{"compound": "MoO2I2* on C2H5-precovered Mo(110), 3.6 C2H5 nm⁻²", "system": "1.12 nm² cell", "method": "rev-vdW-DF2", "shortest bond from adsorbate Mo to surface Mo [Å]": 2.48, "shortest bond from adsorbate I to surface Mo [Å]": 2.93, "shortest bond from adsorbate O to surface Mo [Å]": 2.05, "longest Mo-I bond length within the adsorbate [Å]": 2.83, "longest Mo-O bond length within the adsorbate [Å]": 2.12}